Computed values

With r2SCAN, we obtain for Ni substituting for Ga at the As core of a 30° Shockley partial in GaAs (F-43m, cubic) (Burgers vector 1/6⟨112⟩, line along ⟨110⟩, glide plane (111), core structure: glide set, with its core atoms paired along the line, one defect per 16.0 Å of line) (remark: not checked against measurements; includes the potential of a charged line, which depends on the cell) a transition level above the bulk valence band (0/-1, at the core) of 0.18 eV. Calculations on V on Si's site at the C core of the Frank partial of vacancy type in SiC (P63mc) (4H polytype, Burgers vector 1/4[0001], line along ⟨11-20⟩, fault plane (0001), lowest core structure found, one defect per 12.3 Å of line) with r2SCAN (remark: not checked against measurements) yield a transition level above the bulk valence band (+1/0, at the core) of 0.71 eV, a transition level above the bulk valence band (0/-1, at the core) of 1.43 eV, a transition level above the bulk valence band (+1/0, in the bulk) of 0.98 eV and a transition level above the bulk valence band (0/-1, in the bulk) of 1.76 eV. With r2SCAN, we obtain for vanadium on the silicon site at the undissociated screw dislocation in Si (Fd-3m, cubic) (Burgers vector 1/2⟨110⟩, line along ⟨110⟩, core structure: glide set, reconstructed with a double period, one defect per 15.4 Å of line) (remark: not checked against measurements) a transition level above the bulk valence band (0/-1, at the core) of 0.29 eV and a transition level above the bulk valence band (0/-1, in the bulk) of 0.10 eV. Calculations on P-site In in the core of the 90° P-core Shockley partial in InP (F-43m, cubic) (Burgers vector 1/6⟨112⟩, line along ⟨110⟩, glide plane (111), core structure: glide set, with the double-period reconstruction, one defect per 16.7 Å of line) with r2SCAN (remark: not checked against measurements) yield a transition level above the bulk valence band (0/-1, at the core) of 0.66 eV, a transition level above the bulk valence band (-1/-2, at the core) of 0.88 eV, a transition level above the bulk valence band (+1/0, in the bulk) of 0.49 eV and a transition level above the bulk valence band (0/-1, in the bulk) of 0.75 eV.